Simulation summary

[r²SCAN] CCrTi [R3m]: lattice parameter a = 2.974 Å, lattice parameter c = 13.25 Å, density = 5.492 g/cm^3, average nearest-neighbor distance ⟨dNN⟩ = 2.000 Å, shortest interatomic distance = 1.940 Å
[r²SCAN] C3GeSi4 [Pmc21]: lattice parameter a = 6.611 Å, lattice parameter b = 5.640 Å, lattice parameter c = 5.354 Å